Simulation summary

When the reaction Ti(N(CH3)2)3(Cp)* → Ti(cyclo[CCHCHCHCH])(N(CH3)2)3* + H* on Si-terminated C49-TiSi2(021) (axes a < c < b) is calculated with harmonic transition-state theory on rev-vdW-DF2 (remark: this method missed its lab check on barriers), the log10 of the forward rate constant in s⁻¹ at 200 °C is 5.5, the log10 of the forward rate constant in s⁻¹ at 300 °C is 6.8, the log10 of the forward rate constant in s⁻¹ at 400 °C is 7.7, the log10 k_b (s⁻¹ per site, unit coverages) at 300 °C is 3.2 and the reactive sticking coefficient at 300 °C (log10) is -4.0.

We ran transition-state theory on rev-vdW-DF2//r2SCAN+rVV10 on pivalic acid adsorbed on bare Mo(110) (1.12 nm² cell, gas at 10 Pa) (remark: this method missed its lab check on desorption) and found that its log10(θ) at adsorption-desorption equilibrium for the intact molecule, 250 °C, reactions ignored is 0.0.

When the gas-phase ligand-exchange reaction WOCl₄ + SiH₂I₂ → WOCl₃I + SiH₂ClI is calculated with PBE0-D3(BJ)//ωB97X-D3(BJ) (remark: not checked against measurements), the Δ‡H at 298 K (singlet PES, referenced to separated reactants) is 67.3 kJ/mol.

We ran r²SCAN on a Zn atom (bonded to 4 O; 3.36 Å from the defect) at an O vacancy holding two H (charge 0; as two H on metals; the missing O was bonded to 1 In and 3 Zn; nearest metals Zn at 1.9 Å, Zn at 2.1 Å, Zn at 2.2 Å, In at 2.3 Å and Zn at 3.0 Å) in a-In-Zn-O (cation ratio In:Zn = 1:3) (remark: such values missed their lab check; a learned potential made the glass) and found that its ⁶⁷Zn quadrupole coupling constant (C_Q) is 19.5 MHz and its EFG asymmetry parameter η is 0.68.

When monoclinic (P21/c) ZrO2 with Ga on 3.12% of the cation sites and Nb on 3.12% of the cation sites (stress-free, one quasi-random Zr30GaNbO64 cell) is calculated with HSE (remark: not checked against measurements), the mean optical dielectric constant is 4.54.

We ran ωB97M(2)//PBE0-D3(BJ) on the gas-phase reaction As(NHtBu)3 → As(NHtBu)2 + NHtBu (remark: not checked against measurements) and found that its BDE at 298 K is 279.2 kJ/mol.

When the band of the O-H stretch of hydrogen-bonded OH bonded to Si (the higher in wavenumber of 2 such; one mode per cell) at the reacting site before the step O-H* + Hf(NEtMe)4 → O-Hf(NEtMe)3* + HNEtMe on amorphous SiO₂ with 4.1 OH/nm² (1.5 nm² cell) is calculated with GGA-PBEsol (remark: not checked against measurements; one small patch, and a learned potential made the glass), the IR intensity per cell from the dynamic dipole normal to the surface is 12 km/mol.

We ran RPBE//rev-vdW-DF2 on the Langmuir–Hinshelwood step cyclo[C(CH₂CH₃)(O)CHCHCHCHCH](a) + O(a) → cyclo[C(CH₂CH₃)(O)CHCCHCHCH](a) + OH(a) over Ru(0001) (remark: not checked against measurements) and found that its reaction energy for separately adsorbed reactants and products is 1.03 eV.